Computed values

Calculations on the (11-20) surface of InGa2As2Bi [P3m1] (8.6 Å film) with PET-OMAD-S (machine-learned potential) yield an E$_{surf}$ of 0.34 J m⁻².
With DFT (LDA), we obtain for a zinc atom occupying a copper lattice site in YPtCu$_4$ [F-43m, cubic] (1 in 16) an a-axis length of 6.898 Å, a ⟨d⟩ from the doped site to its 6 NNs of 2.452 Å and a volume change per atom of 0.540 %.
With HSE06@PBE, we obtain for the (0 0 1) facet of lead diiodide (PbI$_2$) [P4$_2$/mnm, tetragonal] (11.8 Å film) a conduction band minimum below the vacuum level of 3.73 eV.
With DFT-r2SCAN, we obtain for an In$_3$PAsSb(1 0 0) slab [Imm2, orthorhombic] (4.4 Å film) a conduction band minimum below the vacuum level of 3.69 eV.
Calculations on neutral ruthenium on the silicon site in Ru$_4$Ge$_3$Si [R3, rhombohedral] (32-atom cell, from the pure elements) with DFT-PBEsol yield a defect formation energy of 2.83 eV.
With HSE06@PBE, we obtain for a neutral sulfur interstitial in Sn$_2$Pt$_2$S$_7$Se [P3m1, trigonal] (36-atom cell) a calculated widest band gap in the vicinity of the Fermi level of 0.915 eV and a calculated electronic gap between occupied and empty levels of 0.915 eV.
Calculations on an antimony atom occupying a silicon lattice site (next to 4 Si, 1 Ta and 3 Ti) in Ti$_3$TaSi$_8$ [Amm2, orthorhombic] (12.5% Sb) with DFT-PBE yield a DOS within ~0.4 eV of E$_F$ of 0.488 states/eV per atom.
With DFT (LDA), we obtain for a Pd$_2$Pt$_4$Ge$_3$(0 1 0) slab [Amm2, orthorhombic] (5.8 Å film) a work function of 5.39 eV.